| Formula | Symmetry | Functional | Result | measured |
|---|---|---|---|---|
| PdPtZn2 | P4/mmm | GGA-PBE | mass per unit volume 12.34 g/cc; average nearest-neighbor distance 2.666 angstrom; unit cell dimension a 3.146 angstrom; lattice parameter c 5.878 angstrom; average nearest-neighbor distance at the 8-coordinate Pt site 2.667 angstrom | - |
| MnFeP2 | Pmc21 | GGA-PBEsol | mass per unit volume 6.505 g/cc; average nearest-neighbor distance 2.220 angstrom | - |
| Ba2ScNbO6 | Pmm2 | GGA-PBEsol | mass per unit volume 6.073 g/cc; average nearest-neighbor distance 2.144 angstrom; unit cell dimension a 4.086 angstrom; unit-cell parameter b 8.235 angstrom; lattice parameter c 4.132 angstrom; average nearest-neighbor distance at the 6-coordinate Ba site 2.817 angstrom | - |
| ZrSiO4 (zirconium(IV) silicate) | Fmmm | GGA-PBE | mass per unit volume 2.094 g/cc; average nearest-neighbor distance 1.736 angstrom; unit cell dimension a 5.588 angstrom; unit-cell parameter b 13.64 angstrom; lattice parameter c 15.26 angstrom; average nearest-neighbor distance at the 4-coordinate Zr site 1.953 angstrom | ZrSiO4 (zircon, I41/amd): density = 4500 kg/m³ |
| PdCoNi | I4mm | GGA-PBEsol | mass per unit volume 10.31 g/cc; average nearest-neighbor distance 2.440 angstrom; unit cell dimension a 2.959 angstrom; lattice parameter c 8.242 angstrom; average nearest-neighbor distance at the 14-coordinate Pd site 2.690 angstrom | - |
| Zn2SeTe | P-6m2 | GGA-PBE | mass per unit volume 6.405 g/cc; average nearest-neighbor distance 2.764 angstrom; unit cell dimension a 3.930 angstrom; lattice parameter c 6.538 angstrom; average nearest-neighbor distance at the 8-coordinate Zn site 2.916 angstrom | - |
| ordered Mg0.25Cd0.25Zn0.5Se | Pm | GGA-PBEsol | mass per unit volume 4.897 g/cc; average nearest-neighbor distance 2.481 angstrom; unit cell dimension a 6.700 angstrom; unit-cell parameter b 4.101 angstrom; lattice parameter c 7.199 angstrom; cell angle beta (conventional cell) 90.12 deg | - |
| In5ScN6 | Cm | GGA-PBEsol | mass per unit volume 6.411 g/cc; average nearest-neighbor distance 2.131 angstrom; unit cell dimension a 12.84 angstrom; unit-cell parameter b 3.528 angstrom; lattice parameter c 8.303 angstrom; cell angle beta (conventional cell) 104.5 deg | - |
| zinc-blende titanium monoantimonide | - | r²SCAN | mass per unit volume 4.632 g/cc; average nearest-neighbor distance 2.703 angstrom; unit cell dimension a 6.242 angstrom; shortest Ti nearest-neighbor distance 2.703 angstrom | - |
| RbGe2AsBr2 | P-6m2 | GGA-PBEsol | mass per unit volume 4.734 g/cc; average nearest-neighbor distance 2.954 angstrom; unit cell dimension a 4.013 angstrom; lattice parameter c 11.71 angstrom; average nearest-neighbor distance at the 7-coordinate Ge site 2.935 angstrom | - |
| ZrGeO4 | I-4m2 | GGA-PBE | mass per unit volume 4.916 g/cc; average nearest-neighbor distance 1.952 angstrom; unit cell dimension a 3.859 angstrom; lattice parameter c 10.34 angstrom; average nearest-neighbor distance at the 6-coordinate Zr site 2.091 angstrom | - |
| ordered Hg0.5Zn0.5Se | P3m1 | GGA-PBE | mass per unit volume 6.504 g/cc; average nearest-neighbor distance 2.565 angstrom; unit cell dimension a 4.228 angstrom; lattice parameter c 20.98 angstrom; average nearest-neighbor distance at the 4-coordinate Se site 2.604 angstrom | - |
| Al4As3Sb | Amm2 | GGA-PBE | mass per unit volume 3.752 g/cc; average nearest-neighbor distance 2.510 angstrom; unit cell dimension a 4.144 angstrom; unit-cell parameter b 8.289 angstrom; lattice parameter c 11.71 angstrom; average nearest-neighbor distance at the 4-coordinate Al site 2.538 angstrom | - |
| cubic perovskite yttrium monoaluminate | Pm-3m | GGA-PBE | mass per unit volume 5.316 g/cc; average nearest-neighbor distance 2.010 angstrom; unit cell dimension a 3.713 angstrom; average nearest-neighbor distance at the 12-coordinate Y site 2.626 angstrom | YAlO3 (perovskite, Pnma): density = 5.37 g/cm³ (single crystal) |
| ordered CuAlS1.5Se0.5 | C2 | GGA-PBEsol | mass per unit volume 3.905 g/cc; average nearest-neighbor distance 2.289 angstrom; unit cell dimension a 11.86 angstrom; unit-cell parameter b 5.343 angstrom; lattice parameter c 5.340 angstrom; cell angle beta (conventional cell) 116.5 deg | - |
| ScBiAl2O6 | P-3m1 | r²SCAN | mass per unit volume 5.824 g/cc; average nearest-neighbor distance 1.936 angstrom; unit cell dimension a 3.339 angstrom; lattice parameter c 11.93 angstrom; average nearest-neighbor distance at the 6-coordinate Sc site 2.153 angstrom | - |